Simulation summary

crystal  symmetry  system  functional  DOS near E<sub>F</sub> (about ±0.2 eV) [states/eV per atom]
TiHf<sub>2</sub>Mg<sub>2</sub>  I4/mmm  -  r²SCAN+SOC  0.645
AuPd<sub>2</sub>Ca<sub>3</sub>  Cmmm  (010) slab, 7.4 Å thick  MS-B86bl  0.419
Sr2PdNiAs4  Amm2  (010) surface, 11.1 Å film  DFT-PBEsol  0.549
Pt<sub>2</sub>Nb  -  (110) film, around 10 Å in thickness  GAM  0.714